Calculated properties

NiFe7 in Cmmm, no. 65, with the lattice vectors of NiCu7; LAK; density of states N(E) averaged over approximately E_F ± 0.2 eV: 0.672 states/eV per atom; DOS spin polarization near E_F: -66.31 %; highest spin magnetic moment among all atomic sites: 2.915 Bohr magnetons
WMoSe3Te in P3m1; PBEsol (remark: doubtful: it includes the strain energy of another functional's geometry); heat of formation: -0.45 eV per atom